Computed values

* Na3DyCl6 (space group P2_1/c, no. 14), element: Na, temperature: 600, vacancies: 0: PET-OMat corrected by r²SCAN+rVV10, by classical dynamics (remark: an upper limit) log D_tr (or upper bound) for Na in the ideal lattice from DFT-corrected MLIP MD at T = 600 K -8.52 cm²/s, log σ_ion (or upper bound) for Na in the ideal lattice from DFT-corrected MLIP MD at T = 600 K -3.97 S/cm
* Na3ErCl6 (space group Fddd, no. 70), element: Na, temperature: 600, vacancies: 0: PET-OMat corrected by r²SCAN+rVV10, by classical dynamics log D_tr (or upper bound) for Na in the ideal lattice from DFT-corrected MLIP MD at T = 600 K -5.66 cm²/s, log σ_ion (or upper bound) for Na in the ideal lattice from DFT-corrected MLIP MD at T = 600 K -0.80 S/cm, Na diffusion activation energy E_a (pristine crystal, MD with a DFT-corrected MLIP) 0.47 eV